DFT results

When an ultrathin sheet of Sn₃GeS₂Se₆ is calculated with GGA-PBEsol, the enthalpy of mixing from the two-dimensional end members Sn₂SSe₃ and Ge₂SSe₃ of the same structure type is 11.08 meV per atom.